Computed values

| formula | space group | system | method | result | expt. |
|---|---|---|---|---|---|
| Ga2Al3B3N8 | Pm | - | PET-OMAD-S (machine-learned potential) | formation energy from the elements -1.0 eV atom⁻¹ | - |
| cubic AlAs(110) | - | 10.1 Å film | DFT (PBE) | theoretical Eg 0.8 eV | bulk AlAs (zinc blende, F-43m): band gap = 2.15 eV (300 K, indirect) |
| 1T-PtSe2 | P-3m1 | sheet, 1 layer | DFT (r2SCAN) | VBM depth below vacuum 6.0 eV | - |
| MnNiAlSi | F-43m | - | DFT (PBE) | lattice constant a 5.679 Å; density 6.119 g/cm³; nearest-neighbor distance averaged over all atoms 2.459 Å; mean bond length at the Ni site for 8-fold coordination 2.459 Å | - |